HSE06 run on moissanite-6H (SiC) finished: computed energy band gap = 2.92 eV; vs experiment: band gap = 3.0 eV (6H, indirect)
SevenNet-l3i5 (machine-learned potential) run on Rb2AcLaSe4 (P2/m) finished: bulk modulus B = 28 GPa
LDA run on trigonal Mo2C (P-31m) (remark: doubtful: it includes the strain energy of another functional's geometry) finished: enthalpy of formation = -0.18 eV per atom; vs experiment: Mo2C (hexagonal, P63/mmc): formation enthalpy = -11 kcal/mol
PET-MAD-S 1.6 (machine-learned potential) run on rhombohedral Hg4SSe3 (R3m) finished: mean atomic volume = 28.9 Å3/atom